Simulation summary

Task: estimate the RPBE result for an isolated Zr adatom at the B-type step (triangular microfacet) on Pt(111) (remark: the same calculation in r2SCAN+rVV10 missed its lab check on barriers; the adatom is metastable, as it's lower once it enters or rearranges the surface).
Answer: Ea for hopping on the upper terrace 0.164 eV and Ehrlich–Schwoebel barrier for hopping (step-descent saddle energy minus terrace saddle energy) 0.817 eV